Calculations on a (100) slab of La3Si2C2 [I4/mmm, #139] (5.7 Å thick layer) with r2SCAN yield an electron work function of 3.23 eV. With WC, we obtain for a (001) slab of Ti3Ge [Cmcm, #63] (9.1 Å thick layer) an electron work function of 4.24 eV. With MS1, we obtain for a (100) slab of TiW2NbO8 [Cmmm, #65] (10.1 Å thick layer) an electron work function of 4.05 eV. Calculations on the (001) surface of IrBiP [P21/c] (5.9 Å film) with HSE06 (remark: doubtful) yield an electron work function of 4.54 eV. With PBEsol, we obtain for a (001) slab of Fe4B3 [C2/c, #15] (3.7 Å thick layer) an electron work function of 4.57 eV. With optB88-vdW, we obtain for a (100) slab of MgPtIn [I4mm, #107] (13.9 Å thick layer) an electron work function of 4.18 eV. Calculations on a (110) slab of Rh2CoSe6 [C2/m, #12] (14.3 Å thick layer) with r2SCAN yield an electron work function of 5.43 eV. Calculations on a (10-10) slab of Zr2Ga [P6_3/mmc, #194] (4.2 Å thick layer) with r2SCAN yield an electron work function of 3.67 eV. Calculations on a thin film exposing the (100) face of BaInP (thickness ≈ 8 Å, indices referred to the ordered cell, Ca substituted for the outermost Ba) with WC yield an electron work function of 3.67 eV. With MS0, we obtain for a (100) slab of VWMoGe6 [Fmm2, #42] (4.6 Å thick layer) an electron work function of 4.49 eV. Calculations on a (110) slab of Zr4ZnIn [C2/m, #12] (14.5 Å thick layer) with LDA yield an electron work function of 3.50 eV. Calculations on the (100) surface of ScAu8Ag2 [C2/m] (7.1 Å film) with HSE06 (remark: doubtful) yield an electron work function of 4.26 eV. With PBEsol, we obtain for a (11-20) slab of HfZrNb2N4 [P3m1, #156] (6.1 Å thick layer) an electron work function of 3.89 eV. With r2SCAN, we obtain for a (001) slab of CoRuP2 [P2_1/m, #11] (5.8 Å thick layer) an electron work function of 5.32 eV. With r2SCAN, we obtain for a (001) slab of FeCo6Ni5 [Immm, #71] (15.5 Å thick layer) an electron work function of 4.57 eV. Calculations on a (11-20) slab of KRuTeO6 [P312, #149] (10.4 Å thick layer) with PBEsol (remark: not the ground state; doubtful: the run may have ended in a false, metastable or unconverged electronic or spin state) yield an electron work function of 5.48 eV. With PBEsol+SOC, we obtain for the (100) surface of MgNd2Ni2 [P4/mbm] (3.7 Å film) an electron work function of 2.49 eV. With r²SCAN+D3(BJ), we obtain for a nanosheet of HfTaSe [P4/nmm, #129] (3-layer-thick film) an electron work function of 4.01 eV. Calculations on a (001) slab of Au6Ag5Ge [Immm, #71] (12.2 Å thick layer) with SG4 (remark: doubtful: the k-mesh, or the interpolation on it, may be too coarse) yield an electron work function of 4.57 eV. With PBEsol, we obtain for a (110) film of Ti3WIr2 (about 9 Å thick ({110} on the underlying cubic axes), with Rh for the outermost Ir) an electron work function of 4.49 eV. With PBEsol, we obtain for a (100) slab of Pt8Sn [I4/mmm, #139] (8.4 Å thick layer) an electron work function of 5.33 eV. With r2SCAN, we obtain for a thin film exposing the (001) face of La2SnO (with a thickness of about 9 Å, orientation given in the ordered crystal's own axes) (remark: doubtful) an electron work function of 3.17 eV. Calculations on a nanosheet of NbTi2SnS8 [C2, #5] (2-layer-thick film) with r2SCAN yield an electron work function of 5.76 eV. With r2SCAN, we obtain for a thin film exposing the (100) face of Sc5GeS5 (thickness ≈ 11 Å, indices referred to the ordered cell, In substituted for the outermost Sc) (remark: doubtful) an electron work function of 5.43 eV.